Computed values

rev-vdW-DF2//r²SCAN+rVV10 predicts that Si2Cl6 adsorbed on chlorinated monoclinic HfO2(-111), with 2.3 terminal Cl and 6.9 bridging Cl per nm² (coverage 0.76 per nm², intact) (remark: not checked against measurements) has an adsorption energy (negative if bound) of -0.40 eV.